r2SCAN+U run on NaBi2MnO6 (R3) finished: mean electron effective mass = 4.10 m_e